{"formula": "Al4As8GaIn3", "sg": "Cm, No. 8", "case": "B_{In} center (site 3 of 3), substituted fraction x = 1/6", "xc": "r²SCAN+rVV10", "computed widest gap near the Fermi level [eV]": 0.969, "computed gap between filled and empty levels [eV]": 0.969}